Simulation summary

According to PET-MAD-S 1.6 (machine-learned potential), Hf₄Ru (P-1) has a cell volume per atom of 20.1 Å3/atom.
According to LDA, a neutral interstitial copper atom (Cuᵢ) in Cd₆SSe₂Te₃ (Pmm2) (24-site supercell) has a calculated ε(lowest unoccupied) − ε(highest occupied) of 0.000 eV.